Calculated properties

Ir$_2$PtPdSi$_4$ [Pm] | r²SCAN | E$_{form}$: -0.73 eV/atom
CsNaF$_2$ [P4/mmm] | PBE+D3 | E$_{form}$: -2.72 eV/atom
Tl$_2$Y$_2$S$_3$O [Pm] | GGA-PBEsol | E$_{form}$: -1.75 eV/atom
Sr$_3$HfSn$_2$O$_9$ [P4/mmm] | DFT-LDA (remark: doubtful: it includes the strain energy of another functional's geometry) | E$_{form}$: -3.01 eV/atom
Ag$_2$GeS$_3$ [Cmc2$_1$] | GGA-PBEsol | E$_{form}$: -0.23 eV/atom [measured: formation enthalpy -198 kJ/mol (298 K, EMF)]
Hf2PtNiSi4 [Pm] | GGA-PBE (remark: doubtful: it includes the strain energy of another functional's geometry) | E$_{form}$: -0.49 eV/atom
zircon-type ScAsO4 [I41/amd] | GGA-PBEsol | E$_{form}$: -2.33 eV/atom
LiCoCrF$_6$ [P$\bar{3}$1c] | PBE+U | E$_{form}$: -2.86 eV/atom
TaWS$_4$ [P$\bar{6}$m2] | LAK (remark: doubtful: it includes the strain energy of another functional's geometry) | E$_{form}$: -0.99 eV/atom
TaNb$_3$As$_2$P$_2$ [Cm] | GGA-PBEsol | E$_{form}$: -0.89 eV/atom
Pb$_3$Si$_3$N$_8$ [P$\bar{6}$] | PET-OMat-S (machine-learned potential) | E$_{form}$: 0.09 eV/atom
HfSi$_5$N$_8$ [Pm] | GGA-PBEsol | E$_{form}$: -1.21 eV/atom
Hf$_4$TiN$_5$ [I4/mmm] | GGA-PBE | E$_{form}$: -1.85 eV/atom
HfZrO$_4$ [Cmmm] | GGA-PBE | E$_{form}$: -3.48 eV/atom
CaMn$_2$Ga$_2$ [I4/mmm] | GGA-PBE | E$_{form}$: -0.13 eV/atom
Sn$_9$Pb$_3$O$_{16}$ [C222] | GGA-PBEsol | E$_{form}$: -1.22 eV/atom
TaTeSe, two-dimensional crystal | DFT-LDA (remark: doubtful: it includes the strain energy of another functional's geometry) | E$_{form}$: -0.50 eV/atom
MoAg [Cmmm] | PET-OMat-S (machine-learned potential) | E$_{form}$: 0.50 eV/atom
MnFePdNi [Pmm2] | PET-OMat-S (machine-learned potential) | E$_{form}$: -0.05 eV/atom
MnWSb2 [P-3m1] | PET-OMat-S (machine-learned potential) | E$_{form}$: 0.40 eV/atom
MgAl2O4 spinel [Fd-3m] | r²SCAN | E$_{form}$: -3.32 eV/atom [measured: formation enthalpy -2299.1 kJ/mol (298.15 K, oxide melt solution calorimetry)]
GeSiO$_2$S$_2$ [C2] | SevenNet-l3i5 (machine-learned potential) | E$_{form}$: -1.28 eV/atom
TeCrO6 [Pm] | r²SCAN+rVV10 | E$_{form}$: -1.12 eV/atom
GaVC2 [P6_3mc] | PET-OMat-S+D3(BJ) (machine-learned potential) | E$_{form}$: 0.46 eV/atom